With DFT-r2SCAN, we obtain for an O atom (bonded to 1 In, 1 Ga and 2 Zn at 1.84 to 2.23 Å) in amorphous InGaZnO₄ with a low mass density of 5.53 g cm⁻³ (undefected host, quenched structure no. 2) (remark: such values missed their lab check; a learned potential made the glass) a NQCC C_Q for ¹⁷O of 1.95 MHz and an EFG asymmetry parameter η of 0.50.